First-principles data

At the LDA level, CdMnS2 [No. 8] shows a largest spin moment on one atom of 4.408 μB.

According to PBE+U, LuEuGa2 [No. 57] has a largest spin moment on one atom of 6.750 μB.

According to PBE, LaMn4C4 [No. 86] has a largest spin moment on one atom of 0.230 μB.

According to r2SCAN, CoTiF6 [No. 225] (remark: not the ground state) has a largest spin moment on one atom of 2.661 μB.